Simulation summary

r2SCAN on HSE06 geometries run on α-quartz SiO₂ [P3₂21, #154], Os on the Si site, charge +2, spin 1, about C2 symmetry, nucleus: O with 2 Si at 1.58 to 1.63 Å, 4.1 Å from the atom with the most spin, mean of 2 alike (remark: the ground state is unsure; in a test radical the isotropic part was over 25% off the all-electron value) finished: isotropic part of the ¹⁷O hyperfine tensor = -1.11 MHz, A_dip(¹⁷O) (A∥ = A_iso + 2A_dip) = -0.54 MHz
HSE06 ΔSCF on r2SCAN+rVV10 geometries run on bare monoclinic HfO2(001), surface O atom (bonded to 2 Hf, and to Ti of the adsorbate; 0.3 Å below the adsorbate-free surface's top heavy atom) beside intact adsorbed TiCl4, coverage 0.95 per nm² (remark: its lab check passed, but had no case like this; the surface is metastable, as it has a lower form; at best metastable, as a reacted form is lower) finished: E_B(O 1s) (adsorbate-free surface E_vac = 0, calibrated to one experimental line) = 536.68 eV, O 1s BE shift from the substrate signal = 0.63 eV